Simulation summary

We ran rVV10 on tetragonal ordered InAs<sub>0.5</sub>P<sub>0.5</sub> in P4/mmm (+0.75% shear strain between [001] and [110]) (remark: doubtful: the k-mesh, or the interpolation on it, may be too coarse) and found that its strain energy is 0.081 meV atom⁻¹ and its σ<sub>shear</sub> is 0.162 GPa.

When cubic Co<sub>7</sub>Ti in Fm-3m (-0.75% biaxial strain in the (001) plane) is calculated with SevenNet-0 (machine-learned potential), the strain energy is 0.662 meV atom⁻¹ and the average in-plane stress (tensile positive) is -1.298 GPa.